ωB97M-V//ωB97X-D3(BJ) gives gaseous MoO2(NEt2)⁻ (anion of: (diethylamido)dioxomolybdenum) a multiplicity of the electronic ground state of 1.